TlInSe2(110) [I4/mcm]/CsCuO(110) [Cmcm] stack by r²SCAN+rVV10 with HSE06 band edges -> valence band offset ΔE_v (positive if lower in CsCuO) -0.476 eV, conduction band offset ΔE_c (positive if lower in CsCuO) -1.71 eV
Mg2Sn(111) [Fm-3m]/Ba2ZnN2(001) [I4/mmm] stack by r²SCAN+rVV10 with HSE06 band edges -> valence band offset ΔE_v (positive if lower in Ba2ZnN2) 0.799 eV, conduction band offset ΔE_c (positive if lower in Ba2ZnN2) -0.344 eV
Pb3O4(110) [Pbam]/MoTe2(0001) [P6_3/mmc] stack by r²SCAN+rVV10 with HSE06 band edges -> valence band offset ΔE_v (positive if lower in MoTe2) -0.516 eV, conduction band offset ΔE_c (positive if lower in MoTe2) 0.0176 eV
La2O2S(01-11) [P-3m1]/NdSF(001) [P4/nmm] stack by r²SCAN+rVV10 with HSE06 band edges (remark: 4f levels left out) -> valence band offset ΔE_v (positive if lower in NdSF) -0.360 eV, conduction band offset ΔE_c (positive if lower in NdSF) 1.67 eV
F-43m CdSe(111)A on P63/mmc MoSe2(0001) by r²SCAN+rVV10 with HSE06 band edges -> valence band offset ΔE_v (positive if lower in MoSe2) 0.0538 eV, conduction band offset ΔE_c (positive if lower in MoSe2) 0.0427 eV
Ca3SnO(110) [Pm-3m]/KErTe2(10-14) [R-3m] stack by r²SCAN+rVV10 with HSE06 band edges (remark: 4f levels left out) -> valence band offset ΔE_v (positive if lower in KErTe2) 2.15 eV, conduction band offset ΔE_c (positive if lower in KErTe2) 0.741 eV
CaP(10-10) [P-62m]/SiC2N4(110) [Pn-3m] stack by r²SCAN+rVV10 with HSE06 band edges -> valence band offset ΔE_v (positive if lower in SiC2N4) 2.23 eV, conduction band offset ΔE_c (positive if lower in SiC2N4) -2.31 eV
CuI(110) [F-43m]/Cu2O(110) [Pn-3m] stack, fit 2 by r²SCAN+rVV10 with HSE06 band edges -> valence band offset ΔE_v (positive if lower in Cu2O) 0.329 eV, conduction band offset ΔE_c (positive if lower in Cu2O) 0.933 eV
P63/mmc WSe2(0001) on I4/mmm Sr3Ti2O7(001) by r²SCAN+rVV10 with HSE06 band edges -> valence band offset ΔE_v (positive if lower in Sr3Ti2O7) 0.151 eV, conduction band offset ΔE_c (positive if lower in Sr3Ti2O7) -1.89 eV
PrAlO3(11-20) [R-3c]/InAs(110) [F-43m] stack by r²SCAN+rVV10 with HSE06 band edges (remark: 4f levels left out) -> valence band offset ΔE_v (positive if lower in InAs) -3.17 eV, conduction band offset ΔE_c (positive if lower in InAs) 1.98 eV
Pnma SrV2O6(100) on P63/mmc Sc2O2S(0001) by r²SCAN+rVV10 with HSE06 band edges -> valence band offset ΔE_v (positive if lower in Sc2O2S) -3.41 eV, conduction band offset ΔE_c (positive if lower in Sc2O2S) -2.44 eV
I4/mmm Ca4Bi2O(001) on I4/mmm Sr4P2O(001) by r²SCAN+rVV10 with HSE06 band edges -> valence band offset ΔE_v (positive if lower in Sr4P2O) 1.80 eV, conduction band offset ΔE_c (positive if lower in Sr4P2O) 0.822 eV
PbTi3O7(001) [P2_1/m]/CeO2(111) [Fm-3m] stack by r²SCAN+rVV10 with HSE06 band edges -> valence band offset ΔE_v (positive if lower in CeO2) 1.22 eV, conduction band offset ΔE_c (positive if lower in CeO2) 1.03 eV
InGaSb2(100) [P-4m2] [zincblende (110)]/WSe2(0001) [P6_3/mmc] stack by r²SCAN+rVV10 with HSE06 band edges -> valence band offset ΔE_v (positive if lower in WSe2) 0.664 eV, conduction band offset ΔE_c (positive if lower in WSe2) -0.640 eV
Bi2MgO6(110) [P4_2/mnm]/ZnSe(110) [F-43m] stack by r²SCAN+rVV10 with HSE06 band edges -> valence band offset ΔE_v (positive if lower in ZnSe) -1.24 eV, conduction band offset ΔE_c (positive if lower in ZnSe) -2.51 eV
NiO(100) [Fm-3m]/CaZrO3(010) [Pnma] stack by r²SCAN+rVV10 with HSE06 band edges -> valence band offset ΔE_v (positive if lower in CaZrO3) 0.987 eV, conduction band offset ΔE_c (positive if lower in CaZrO3) -0.0183 eV
Ag3PO4(100) [P-43n]/Sr3Ti2O7(001) [I4/mmm] stack by r²SCAN+rVV10 with HSE06 band edges -> valence band offset ΔE_v (positive if lower in Sr3Ti2O7) -0.386 eV, conduction band offset ΔE_c (positive if lower in Sr3Ti2O7) -2.07 eV
SrO(100) [Fm-3m]/BiVO4(010) [C2/c] stack by r²SCAN+rVV10 with HSE06 band edges -> valence band offset ΔE_v (positive if lower in BiVO4) 0.0451 eV, conduction band offset ΔE_c (positive if lower in BiVO4) 1.68 eV
CdSe(10-10) [P6_3mc]/Mg2Sn(111) [Fm-3m] stack by r²SCAN+rVV10 with HSE06 band edges -> valence band offset ΔE_v (positive if lower in Mg2Sn) -1.49 eV, conduction band offset ΔE_c (positive if lower in Mg2Sn) -0.0698 eV
BeO(10-10) [P6_3mc]/TiO2(110) [P4_2/mnm] stack, fit 2 by r²SCAN+rVV10 with HSE06 band edges -> valence band offset ΔE_v (positive if lower in TiO2) 0.597 eV, conduction band offset ΔE_c (positive if lower in TiO2) 6.82 eV
F-43m AlP(110) on Fm-3m NaI(110) by r²SCAN+rVV10 with HSE06 band edges -> valence band offset ΔE_v (positive if lower in NaI) 0.668 eV, conduction band offset ΔE_c (positive if lower in NaI) -1.54 eV
AgAlS2(101) [I-42d]/PbSe(110) [Fm-3m] stack by r²SCAN+rVV10 with HSE06 band edges -> valence band offset ΔE_v (positive if lower in PbSe) -1.01 eV, conduction band offset ΔE_c (positive if lower in PbSe) 1.87 eV
RbH(100) [Fm-3m]/Ca4Al6O13(100) [I-43m] stack by r²SCAN+rVV10 with HSE06 band edges -> valence band offset ΔE_v (positive if lower in Ca4Al6O13) 2.24 eV, conduction band offset ΔE_c (positive if lower in Ca4Al6O13) 0.547 eV
As2Te3(001) [C2/m]/In4Sn3O12(001) [P-1] stack by r²SCAN+rVV10 with HSE06 band edges -> valence band offset ΔE_v (positive if lower in In4Sn3O12) 2.97 eV, conduction band offset ΔE_c (positive if lower in In4Sn3O12) 0.853 eV
Pm-3m KMgH3(110) on Pnma CaZrO3(100) by r²SCAN+rVV10 with HSE06 band edges -> valence band offset ΔE_v (positive if lower in CaZrO3) 1.77 eV, conduction band offset ΔE_c (positive if lower in CaZrO3) -0.242 eV
R-3m RbLuO2(0001) on P63/mmc BN(0001) by r²SCAN+rVV10 with HSE06 band edges -> valence band offset ΔE_v (positive if lower in BN) 4.46 eV, conduction band offset ΔE_c (positive if lower in BN) 4.11 eV
BaZrO3(100) [Pm-3m]/InP(100) [F-43m] stack, fit 2 by r²SCAN+rVV10 with HSE06 band edges -> valence band offset ΔE_v (positive if lower in InP) -1.82 eV, conduction band offset ΔE_c (positive if lower in InP) 1.48 eV
I-4 ZnGa2Se4(001) on Pmc21 AlInN2(100) [wurtzite (11-20)], fit 2 by r²SCAN+rVV10 with HSE06 band edges -> valence band offset ΔE_v (positive if lower in AlInN2) 0.0535 eV, conduction band offset ΔE_c (positive if lower in AlInN2) -0.0334 eV
BN(0001) [P6_3/mmc]/Ba2ZrS4(101) [I4/mmm] stack by r²SCAN+rVV10 with HSE06 band edges -> valence band offset ΔE_v (positive if lower in Ba2ZrS4) -1.27 eV, conduction band offset ΔE_c (positive if lower in Ba2ZrS4) 2.88 eV
ZrO2(100) [P4_2/nmc]/SrMg2As2(10-11) [P-3m1] stack by r²SCAN+rVV10 with HSE06 band edges -> valence band offset ΔE_v (positive if lower in SrMg2As2) -3.71 eV, conduction band offset ΔE_c (positive if lower in SrMg2As2) 0.129 eV
CuAlO2(10-10) [P6_3/mmc]/Si(100) [Fd-3m] stack, fit 2 by r²SCAN+rVV10 with HSE06 band edges -> valence band offset ΔE_v (positive if lower in Si) -1.82 eV, conduction band offset ΔE_c (positive if lower in Si) 0.563 eV
RbNdS2(10-14) [R-3m]/BaSnO3(110) [Pm-3m] stack by r²SCAN+rVV10 with HSE06 band edges (remark: 4f levels left out) -> valence band offset ΔE_v (positive if lower in BaSnO3) 2.16 eV, conduction band offset ΔE_c (positive if lower in BaSnO3) 2.65 eV